Calculated properties

1. Ge(110):H (1 ML H on the top Ge atoms) after adsorption of 4.4 O per nm², reaction 1/2 O2(g) → O(surface), A = 1.36 nm² per surface cell: RPBE//r2SCAN+rVV10 (remark: r2SCAN+rVV10 missed its lab check on metals) average ΔE of reaction over the coverage range from zero to the present coverage -2.41 eV, mean reaction energy between 1.5 nm⁻² and this coverage -2.44 eV
2. 4H-SiC(11-20), clean before adsorbing 14.9 H nm⁻², reaction H(g) → H(surface), A = 1.07 nm² per surface cell: HSE06//r2SCAN+rVV10 (remark: r2SCAN+rVV10 missed its lab check on metals) average ΔE of reaction over the coverage range from zero to the present coverage -3.57 eV